First-principles data

1T-PtS2 in P-3m1, Sb substituting for S, 1 in 18 by r2SCAN+D3(BJ) → a 3.579 Å, ⟨d⟩ from the doped site to its 3 NNs 2.639 Å
ScIn2Al3N6 in Cm by r2SCAN → a 12.24 Å, unit-cell edge length b 3.292 Å, lattice constant c 7.754 Å